{"formula": "GaAs(111)B-2×2 free of foreign adsorbates", "case": "neutral Se atom on As's site, 1.66 nm² slab cell", "xc": "rev-vdW-DF2//r2SCAN+rVV10", "remark": "r2SCAN+rVV10 missed its lab check; the dopant has lost some of that site's bonds", "energy of the substituent replacing an adatom relative to layer 5 (negative if favourable) [eV]": 0.20}